First-principles data

Crystal, Symmetry, Method, Bulk modulus K [GPa]
CsBeAs, P-6m2, DFT (PBEsol), 40